Computed values

* SnHgPb2Se4 [R-3m, No. 166]: r²SCAN volume 27.4 Å³/atom
* Zn2CaSe3 [P3m1, No. 156]: optB86b-vdW volume 26.5 Å³/atom